Computed values

According to optB88-vdW//r2SCAN+rVV10, the reaction O-H* + Hf(MeCp)2Me2 → O-Hf(MeCp)2Me* + CH4 (Hf(MeCp)2Me2 = dimethylbis(methylcyclopentadienyl)hafnium) at a full inhibitor layer of (dimethylamino)trimethylsilane (bound by SiMe3(NMe2) + H* → SiC3H9* + C2H7N; 2.5 per nm²), less one molecule per cell, on amorphous HfO2 with 6.7 OH/nm² (1.19 nm² cell) (remark: not checked against measurements; one patch of a glass that a learned potential made) has a transition-state energy (relative to the separated reactants) of 0.13 eV, an activation barrier (from the adsorbed state) of 1.45 eV and a shift of the transition-state energy by the inhibitor (inhibited less uninhibited surface, each at its best site) of 0.72 eV.
At the HSE06-D3(BJ)//r2SCAN+rVV10 level, the reaction O-[C4H12NSi]* + Ru(EtCp)2 → O-Ru(EtCp)* + [C4H12NSi]EtCp* (Ru(EtCp)2 = bis(ethylcyclopentadienyl)ruthenium) at a full inhibitor layer of bis(dimethylamino)dimethylsilane (bound by SiMe2(NMe2)2 + H* → SiC4H12N* + C2H7N; 2.0 per nm²), less one molecule per cell, on amorphous TiO2 with 4.1 OH/nm² (1.46 nm² cell) (remark: not checked against measurements; an unconfirmed saddle; one patch of a glass that a learned potential made) shows a transition-state energy (relative to the separated reactants) of 2.63 eV and an activation barrier (from the adsorbed state) of 3.79 eV.
At the PBE0-D3(BJ) on r2SCAN+rVV10 geometries level, the reaction B-N + H2 → B-H + H-N of one molecule with one B-N bond in a-BN (sp²) (at one 1.48 Å bond picked for a low transition state, with the attacked B bonded to 3 N, and the leaving N to 3 B at angles of 102° and 143° to the bond) (remark: barely checked against measurements; the glass is a bond-switching model; probably about 0.2 eV too low, to judge by coupled cluster on molecules; the highest of 3 saddles; the H passes by way of another atom) shows a transition-state energy (relative to the free gas and the empty glass) of 0.12 eV and an activation barrier (from the molecule's lowest state beside the bond) of 0.31 eV.
At the r2SCAN+rVV10 level, the reaction [C4H10O3P]* + Ru(chd)(CO)3 → [C4H10O3P]Ru(chd)(CO)2* + CO (Ru(chd)(CO)3 = tricarbonyl(1,3-cyclohexadiene)ruthenium) at a full inhibitor layer of butylphosphonic acid (bound by BuPO3H2 + OH* → PC4H10O3* + H2O; 0.7 per nm²) on methylated amorphous SiO2 (a model of SiOCH), with 2.8 Si-CH3 and 1.4 OH per nm² (1.45 nm² cell) (remark: not checked against measurements; an unconfirmed saddle; one patch of a glass that a learned potential made; the slab may have a lower form) shows a transition-state energy (relative to the separated reactants) of 1.91 eV and an activation barrier (from the adsorbed state) of 2.59 eV.